First-principles data

N2H4 adsorbed on Mo(110) precovered with 2.9 (CH3)3CN per nm², 1.75 nm² cell; rev-vdW-DF2; net Bader charge on the adsorbate 0.02 e; work function change on adsorption -0.40 eV; highest harmonic wavenumber of the adsorbate 3319 cm-1